Calculated properties

According to r2SCAN+rVV10, an NbOI2-type monolayer of NbOClI (Cl and I on alternate bridges, with the metals paired across Cl) (in a form with no polar shift, on the polar form's lattice) (remark: not checked against measurements) has an E$_{tot}$ − E$_{tot}$(polar) of 21.56 meV per 8-atom cell.